DFT results

When a surface Co atom (bonded to 9 Co, and to Al of the adsorbate; 0.1 Å below the adsorbate-free surface's top heavy atom; one of 2 alike) beside the adsorbed product of the step AlCl3 → AlCl2* + Cl* on bare Co(0001) surface (coverage 1.19 per nm²) is calculated with r2SCAN+rVV10 (remark: the product may have lower forms), the smallest bonded Co–Co distance is 2.36 Å, the length of the longest cobalt–cobalt bond is 2.56 Å and the substrate–adsorbate bond distance d(Co–Al) is 2.28 Å.